DFT results

reaction Cu(Me-amd)* + O* → Cu* + CH3NC(CH3)(O)NCH3* on Cu(111), Me-amd: N,N'-dimethylacetamidinate by harmonic transition-state theory on r2SCAN+rVV10//rev-vdW-DF2 (remark: the same calculation in rev-vdW-DF2 missed its lab check on barriers; no saddle was found on the path) -> log10(kf/s⁻¹) at 200 °C, per site at unit coverages -4.2, log10(kf/s⁻¹) at 300 °C, per site at unit coverages -1.2, log10(kf/s⁻¹) at 400 °C, per site at unit coverages 0.8, base-10 logarithm of the per-site reverse rate constant in s⁻¹ at 300 °C and unit coverages 11.8
reaction Mo((CH3)3CN)2(N(CH3)2)2* → Mo((CH3)3CN)2(CH3NCH2)(N(CH3)2)* + H* on Mo(111) by harmonic transition-state theory on r2SCAN+rVV10//rev-vdW-DF2 (remark: the same calculation in rev-vdW-DF2 missed its lab check on barriers) -> log₁₀ of the forward rate constant kf (s⁻¹) at 200 °C 12.3, log₁₀ of the forward rate constant kf (s⁻¹) at 300 °C 12.4, log₁₀ of the forward rate constant kf (s⁻¹) at 400 °C 12.5, base-10 logarithm of the per-site reverse rate constant in s⁻¹ at 300 °C and unit coverages 3.0, log10 of the reaction probability per gas-surface collision at 300 °C 0.0
Ir(CH₂CHCH₂)₃* → Ir(CH₂CHCH₂)₂(CH₂CHCH)* + H* on Ir(211) by harmonic transition-state theory on optB88-vdW//rev-vdW-DF2 (remark: the same calculation in rev-vdW-DF2 missed its lab check on barriers) -> log₁₀ of the forward rate constant kf (s⁻¹) at 200 °C 12.2, log₁₀ of the forward rate constant kf (s⁻¹) at 300 °C 12.4, log₁₀ of the forward rate constant kf (s⁻¹) at 400 °C 12.6, base-10 logarithm of the per-site reverse rate constant in s⁻¹ at 300 °C and unit coverages 4.6, log10 of the reaction probability per gas-surface collision at 300 °C 0.0
SiHI(a) → SiI(a) + H(a) on the Si-terminated (111) face of NiSi₂ by harmonic transition-state theory on rev-vdW-DF2 (remark: this method missed its lab check on barriers) -> log₁₀ of the forward rate constant kf (s⁻¹) at 200 °C 10.4, log₁₀ of the forward rate constant kf (s⁻¹) at 300 °C 10.9, log₁₀ of the forward rate constant kf (s⁻¹) at 400 °C 11.2, base-10 logarithm of the per-site reverse rate constant in s⁻¹ at 300 °C and unit coverages 8.8